Calculated properties

- Ba6SnPb2Ge3 (C2): r2SCAN average distance between Sn and its 2 nearest neighbours 2.826 Å, average distance between Pb and its 2 nearest neighbours 2.914 Å